Computed values

crystal & symmetry & theory & result \\
\hline
orthorhombic YZr2Zn2 & Cmcm & r2SCAN & average net Bader charge per Y atom 1.38 e; average net Bader charge per Zr atom 0.53 e; average net Bader charge per Zn atom -1.22 e \\
tetragonal Ti3Ag2 & I4/mmm & r2SCAN & average net Bader charge per Ti atom 0.54 e; average net Bader charge per Ag atom -0.81 e \\
monoclinic MgMn2S4 & P2/m & r2SCAN & average net Bader charge per Mg atom 1.69 e; average net Bader charge per Mn atom 1.33 e; average net Bader charge per S atom -1.09 e \\
tetragonal La2MnPd4As3 & P-4m2 & r2SCAN & average net Bader charge per La atom 1.61 e; average net Bader charge per Mn atom 0.74 e; average net Bader charge per Pd atom -0.58 e; average net Bader charge per As atom -0.54 e \\
monoclinic Sc8CuSe3 & Pm & r2SCAN & average net Bader charge per Sc atom 0.98 e; average net Bader charge per Cu atom -2.59 e; average net Bader charge per Se atom -1.68 e \\
monoclinic Y2AgSn & P2_1/m & r2SCAN & average net Bader charge per Y atom 1.57 e; average net Bader charge per Ag atom -1.40 e; average net Bader charge per Sn atom -1.74 e \\
orthorhombic CaYNi & Cmcm & r2SCAN & average net Bader charge per Ca atom 1.01 e; average net Bader charge per Y atom 0.60 e; average net Bader charge per Ni atom -1.62 e \\
monoclinic Li3TiF6 & - & r2SCAN+U & average net Bader charge per Li atom 0.92 e; average net Bader charge per Ti atom 2.21 e; average net Bader charge per F atom -0.83 e \\